wurtzite AlN(0001) sandwiched between short-circuited W-terminated WN(0001) electrodes (8 cation planes thick, NiAs-type WN strained to fit the film, abrupt single-domain model, at the interface that the polarization points away from) was studied in r2SCAN+rVV10 (remark: not checked against measurements), where its N(film)–W(electrode) contacts per unit interface area equals 20.6 per nm², its length of the shortest contact between nitrogen in the film and tungsten in the electrode equals 2.18 Å, its ⟨d⟩ of N(film)–W(electrode) contacts equals 2.35 Å, its Al(film)–W(electrode) contacts per unit interface area equals 30.9 per nm², its length of the shortest contact between aluminum in the film and tungsten in the electrode equals 2.73 Å and its ⟨d⟩ of Al(film)–W(electrode) contacts equals 3.08 Å.